Simulation summary

ordered Ga$_{0.8}$Al$_{0.2}$P (I-4, tetragonal) was studied in DFT (PBE) (remark: doubtful: it includes the strain energy of another functional's geometry), where its ΔE$_{f}$ equals -0.49 eV atom⁻¹.
When WS2 (P63/mmc) is measured, the Young's modulus is 302.4 GPa (monolayer). rhombohedral WS$_{2}$ was studied in GFN1-xTB (tight binding), where its shear modulus (VRH average) equals 38.60 GPa, its polycrystalline Young's modulus (Hill) equals 95.93 GPa, its single-crystal elastic constant C11 equals 207.2 GPa, its single-crystal elastic constant C12 equals 39.99 GPa and its single-crystal elastic constant C13 equals 15.34 GPa.
TiTa2NbC4 (C2/m) (+2% uniaxial strain along [100]) was studied in r2SCAN meta-GGA, where its average DOS within approximately ±0.2 eV of the Fermi level equals 0.310 states/eV per atom, its strain-induced change in total energy equals 6.648 meV atom⁻¹ and its uniaxial normal stress (compression negative) equals 9.700 GPa.
Within DFT (PBE), TiMoSe$_{2}$Te$_{2}$ (Pm, monoclinic) (at 0.5 GPa) is found to have an average DOS within approximately ±0.4 eV of the Fermi level of 0.633 states/eV per atom.
Within r2SCAN meta-GGA, Ba$_{2}$YInSe$_{5}$ (Cmc2$_{1}$, orthorhombic) (+1% biaxial strain in the (001) plane) is found to have a conduction-band effective mass of 0.25 mₑ.
PbSi$_{2}$N$_{4}$ (P2$_{1}$/m, monoclinic) was studied in DFT (PBE) (remark: doubtful: it includes the strain energy of another functional's geometry), where its ΔE$_{f}$ equals -0.16 eV atom⁻¹.
KMn$_{4}$F$_{13}$ (I-4, tetragonal) was studied in PBE+U, where its maximum atom-resolved spin moment equals 3.870 μ_B.
Within r2SCAN meta-GGA, BNbC2 (P3m1) is found to have a ΔE$_{f}$ of 0.52 eV atom⁻¹.
PtPdAu$_{6}$ (P4/mmm, tetragonal) was studied in EAM (force field), where its mean atomic volume equals 16.4 Å³ per atom.
BaAl$_{2}$SnO$_{6}$ (R32, rhombohedral) was studied in DFT (PBEsol) (remark: doubtful: the gap is so narrow that the bands may be inverted), where its orientationally averaged effective hole mass (harmonic average) equals 1.158 mₑ.
ordered Sn$_{0.25}$Si$_{0.25}$Ge$_{0.5}$ (P-4m2, tetragonal) (+1.2% uniaxial strain along [001]) was studied in WC, where its mean atomic volume equals 24.9 Å³ per atom.
Within PET-OMAD-S (machine-learned potential), GaAl$_{2}$Sb$_{3}$ (Imm2, orthorhombic) is found to have a mean atomic volume of 28.9 Å³ per atom.